compound, space group, system, functional, remark, result
clean ruthenium (0001) surface, -, "reaction MoCl5 → MoCl5* (between the inhibitors) at a full inhibitor layer of butanal (bound by butanal → C4H7O* + ½ H2; 3.8 per nm²), 1.57 nm² cell", r2SCAN+rVV10, "not checked against measurements; the adsorbed precursor is ionized, so this holds only at about one per cell; the top may be a constrained point on the way into the layer", "ETS − EIS, with the adsorbed state as initial state (IS) 0.04 eV"
aqueous oxidation of the Ge-Ge bond of GeH(SiH3)2-GeH3 (a cluster model of SiGe) by HO2⁻, -, "3 further explicit waters, etchant at 1 mol/L, multistep oxidation", ωB97M-V/SMD//B3LYP-D4, this method missed its lab check, "ΔGRC relative to isolated reactants (T = 25 °C) 20.9 kJ/mol; Gibbs free energy of the first transition state (Ge-O bond formation and Ge-Ge bond cleavage) relative to the separated reactants at 25 °C 81.3 kJ/mol; ΔG(intermediate) vs. separated reactants (bond broken, site left vacant, 25 °C) 67.4 kJ/mol; Gibbs energy of the second transition state relative to the separated reactants (Ge-O forms and O-O breaks, 25 °C) 115.7 kJ/mol; Gibbs free energy of the product complex relative to the separated reactants at 25 °C -308.2 kJ/mol"
Cl_O in a-InGaZnO4 (cooling rate 270 K/ps), -, "at an O site originally bonded to Ga at 1.82 Å, In at 2.14 Å, In at 2.32 Å", HSE06, a learned potential made the glass; not checked against measurements; one site in one model; includes a lasting rearrangement of the glass, (+1/−1) charge transition level below the CBM -0.47 eV
alpha-quartz O2Si, No. 154, "vacancy-tin pair (VO–SnSi), charge -1, spin 1/2, about C1 symmetry, nucleus: Sn with 3 O at 2.02 to 2.04 Å, part of the defect and with the most spin", HSE06, the isotropic part lacks core polarization, smallest-magnitude ¹¹⁹Sn A-tensor principal component -7886 MHz; intermediate-magnitude principal value of the ¹¹⁹Sn hyperfine tensor -7964 MHz; tin-119 hyperfine tensor eigenvalue with the largest absolute value -8581 MHz